Computed values

## In5GaAs6 (No. 115), P = 1.5 GPa
DFT (r2SCAN) results
volume: 26.8 Å³ per atom